Calculated properties

compound & case & functional & remark & Ec (intrinsic, max. path slope, forward) [MV/cm] & intrinsic coercive field from the maximum slope of the switching path, backward [MV/cm] \\
\hline
Pca2₁ Hf₀.₅Zr₀.₅O₂ with 6.25% Gd on cation sites, compensated by vacancies on 1.56% of O sites & (001) layer under equibiaxial strain of +2%, one Hf₁₅Zr₁₅Gd₂O₆₃ special quasi-random cell, domain-wall-free switching through Pbcm with oxygen displaced across the cation layers & r²SCAN & the same calculation in r2SCAN+rVV10 missed its lab check; real films switch at far lower fields & 17.0 & 16.6 \\